| formula | space group | system | functional | average volume per atom [Å^3/atom] |
|---|---|---|---|---|
| orthorhombic GdAu4In6 | Fddd | - | PBE+U | 24.0 |
| Zr2Sn2S5Se3 | P3m1 | at 8 GPa | HSE06+D3 | 20.5 |